Calculated properties

compound & space group & theory & lowest zone-center optical phonon frequency (negative if imaginary) [cm-1] \\
\hline
FIRb & I4/mmm & HSE06 & 41.15 \\
GaPdSn & F4̄3m & PET-OMAD-S (machine-learned potential) & 134.0 \\